Calculated properties

ScCo2AlC (space group Cmcm, orthorhombic) was studied in r²SCAN, where its quadrupole coupling size (Co) equals 50.8 MHz, its highest NQR line (Co) equals 10.1 MHz, its field gradient Vzz (Al) equals 2.13 ×10²¹ V/m², its field gradient's asymmetry (Al) equals 0.32, its quadrupole coupling size (Al) equals 7.53 MHz and its highest NQR line (Al) equals 2.22 MHz.
Within r²SCAN, Pd3CuAl4 (space group R3, rhombohedral) is found to have a nearest neighbours (Cu–Al) of 2.53 Å and a nearest neighbours (Pd–Al) of 2.53 Å.
NiAgSb2 (space group P-3m1, trigonal) was studied in r²SCAN, where its electrons per atom (filled shells, Ni 3d) equals 8.9, its band centre from the Fermi level (filled shells, Ni 3d) equals -2.23 eV, its electrons per atom (filled shells, Ag 4d) equals 9.8, its band centre from the Fermi level (filled shells, Ag 4d) equals -5.15 eV, its electrons per atom (filled shells, Sb 5s) equals 1.8 and its band centre from the Fermi level (filled shells, Sb 5s) equals -9.61 eV.
Within r²SCAN, Ba2MgAu4Ga3 (space group P-4m2) is found to have a quadrupole coupling size (Mg) of 6.53 MHz and a highest NQR line (Mg) of 1.96 MHz.